Simulation summary

We ran hybrid DFT (HSE06) on a substitutional S on the site of a threefold N with three Ga neighbours, near the interface between Al2SiO5 and GaN(0001) (at a depth of 1.2 Å in GaN, measured from interface 2 between its N face (000-1) and Al2SiO5) (remark: one site in one model; not checked against measurements) and found that its passivation reaction energy (negative if exothermic) exchanging atoms with orthorhombic S8 and N2 molecules (Fermi level at mid-gap of GaN) is -1.92 eV.